Computed values

Q: What does r2SCAN give for AgIn [Pm-3m, #221]?
A: The volume is 20.7 Å³ per atom.